Calculated properties

Crystal  Symmetry  Theory  Lowest Γ-point phonon frequency excluding acoustic modes (imaginary reported as negative) [cm^-1]
SrScAgSeTe2  Cmcm  PET-OMAD-S+D3(BJ) (machine-learned potential)  46.76